First-principles data

Ni5Be (Cmmm), (131) face
functional: RPBE
C adsorption energy (RPBE): 2.14 eV
O adsorption energy (RPBE): -0.18 eV
RPBE adsorption energy difference E_ads(C) − E_ads(O): 2.32 eV

Y3IrPt2Sn3 (P-62m), (11-21) surface
functional: RPBE
C adsorption energy (RPBE): 2.56 eV

CuAl2-type iron distannide, (110) face
functional: RPBE
C adsorption energy (RPBE): 2.47 eV
O adsorption energy (RPBE): -0.04 eV
RPBE adsorption energy difference E_ads(C) − E_ads(O): 2.51 eV

LaRhP (I41md), (112) face
functional: RPBE
C adsorption energy (RPBE): 2.80 eV
ΔE_CH3* (RPBE): 0.56 eV
difference in adsorption energy (C minus CH3) calculated with the RPBE functional: 2.24 eV

Gd2Ni2AlC (Immm), (001) face
functional: RPBE
C adsorption energy (RPBE): 2.16 eV

NiCuSb2 (P-3m1), (10-10) face
functional: RPBE
C adsorption energy (RPBE): 4.10 eV
ΔE_CH3* (RPBE): 1.01 eV
difference in adsorption energy (C minus CH3) calculated with the RPBE functional: 3.09 eV

PrCoSn3 (I4mm), (100) surface
functional: RPBE
C adsorption energy (RPBE): 2.36 eV
ΔE_CH3* (RPBE): 0.89 eV
difference in adsorption energy (C minus CH3) calculated with the RPBE functional: 1.46 eV

LaPt3P (P4/nmm), (201) face
functional: RPBE
C adsorption energy (RPBE): 2.79 eV
ΔE_CH3* (RPBE): 0.45 eV
difference in adsorption energy (C minus CH3) calculated with the RPBE functional: 2.33 eV

AcIrGaSn2 (P4/nmm), (112) face
functional: RPBE
C adsorption energy (RPBE): 3.28 eV
ΔE_CH3* (RPBE): 0.76 eV
difference in adsorption energy (C minus CH3) calculated with the RPBE functional: 2.53 eV

ThIrP (P63/mmc), (10-12) face
functional: RPBE
C adsorption energy (RPBE): 2.13 eV

ThIr2Al3 (P6/mmm), (10-10) face
functional: RPBE
C adsorption energy (RPBE): 1.87 eV

LaPdGa3 (I4mm), (112) face
functional: RPBE
C adsorption energy (RPBE): 3.12 eV

LaIr2B2 (Fddd), (111) face
functional: RPBE
C adsorption energy (RPBE): 2.22 eV

HoCuPb (P63mc), (10-12) surface
functional: RPBE
C adsorption energy (RPBE): 2.27 eV

ZrCo2Si2 (I4/mmm), (001) face
functional: RPBE
C adsorption energy (RPBE): 1.66 eV

LaCuSn (P63/mmc), (10-12) face
functional: RPBE
C adsorption energy (RPBE): 2.34 eV

PtB (P-3m1), (10-10) surface
functional: RPBE
C adsorption energy (RPBE): 2.28 eV
ΔE_CH3* (RPBE): 0.19 eV
difference in adsorption energy (C minus CH3) calculated with the RPBE functional: 2.09 eV

MgRh3Te6 (R-3), (0001) face
functional: RPBE
C adsorption energy (RPBE): 4.71 eV
ΔE_CH3* (RPBE): 0.68 eV
difference in adsorption energy (C minus CH3) calculated with the RPBE functional: 4.03 eV

Er3Ni2Bi3 (Imm2), (010) face
functional: RPBE
C adsorption energy (RPBE): 3.57 eV
ΔE_CH3* (RPBE): 0.33 eV
difference in adsorption energy (C minus CH3) calculated with the RPBE functional: 3.24 eV

Dy3IrPt2Sn3 (P-62m), (11-21) surface
functional: RPBE
C adsorption energy (RPBE): 2.62 eV

LaRu2C2 (Fddd), (111) face
functional: RPBE
C adsorption energy (RPBE): 1.96 eV
O adsorption energy (RPBE): -0.72 eV
RPBE adsorption energy difference E_ads(C) − E_ads(O): 2.68 eV

PdPtSb2 (P-3m1), (10-10) face
functional: RPBE
C adsorption energy (RPBE): 4.00 eV
ΔE_CH3* (RPBE): 0.84 eV
difference in adsorption energy (C minus CH3) calculated with the RPBE functional: 3.16 eV

ThInPo (I4/mmm), (001) surface
functional: RPBE
C adsorption energy (RPBE): 3.05 eV
ΔE_CO* (RPBE): -0.39 eV
difference in adsorption energy (C minus CO) calculated with the RPBE functional: 3.44 eV

FeSi2 (P4/mmm), (101) surface
functional: RPBE
C adsorption energy (RPBE): 2.67 eV
O adsorption energy (RPBE): -0.60 eV
RPBE adsorption energy difference E_ads(C) − E_ads(O): 3.27 eV